We ran r²SCAN on the (20-21) surface of SrMg5 (space group P6/mmm) and found that its surface energy γ is 0.72 J/m^2.
When GaNdSb2 (space group I-42d, tetragonal) is calculated with HSE, the ΔEf is -0.78 eV/atom.
We ran r²SCAN on Pt2KSe3 (space group P-3m1, trigonal) and found that its theoretical Eg is 1.23 eV.
When ZnNdCsTe3 (space group Cmcm, orthorhombic) is calculated with r²SCAN+rVV10, the incompressibility is 21 GPa.
When Mg2Te3O8 (space group C2/c, monoclinic) is calculated with r²SCAN, the density ρ is 4.89 g cm⁻³, the decomposition energy ΔEd (compound minus competing phases) is -27 meV/atom and the cohesive energy Ec is 4.28 eV/atom.
When SrCaO4 (space group C2/m, monoclinic) is calculated with r²SCAN, the ΔEf is -2.08 eV/atom.
We ran r²SCAN on the (010) face of Al4NiSr (space group Cmcm, orthorhombic) (remark: on (010), with the saddle 0.22 eV below the gas) and found that its DFT-r2SCAN reaction barrier for NH3 dissociation starting from the free molecule and clean surface is 0.00 eV.
When NiPtGa (space group C2/m) is calculated with r²SCAN, the magnetization M is 0.00 Bohr magnetons per atom.
When the (310) face of Al2YN3 (space group Cmc21, orthorhombic) is calculated with r²SCAN, the surface energy γ is 1.91 J/m^2.
When the (211) face of AlCuZr4 (space group I422, tetragonal) is calculated with RPA, on RPBE's structures, the adsorption energy of CO in the random phase approximation is -3.19 eV.
We ran r²SCAN on the (001) face of Ru2TaZr (space group P4/mmm, tetragonal) and found that its work function φ is 2.47 eV.
We ran r²SCAN on an isolated P solute atom in AgTi4C3 (space group P63/mmc, hexagonal) and found that its dilute heat of solution of P is -1.27 eV, its heat of solution of phosphorus at its solubility limit is 1.77 eV and its P impurity relaxation volume Ω_rel is -3.3 Å3.
When Li5Ni7O12 (space group C2) is calculated with r²SCAN, the magnetization M is 0.00 Bohr magnetons per atom.
When Co3Ba4O10 (space group Cmce, orthorhombic) is calculated with r²SCAN, the ΔEf is -2.11 eV/atom.
We ran r²SCAN on the (131) face of NbZr5C6 (space group C2/m, monoclinic) and found that its work function φ is 3.70 eV.
When C4S2F12 (space group P21/c, monoclinic) is calculated with r²SCAN+rVV10, the separation between the STH level and the top of the valence band is 3.45 eV and the self-trapped hole (STH) binding energy is 1.086 eV.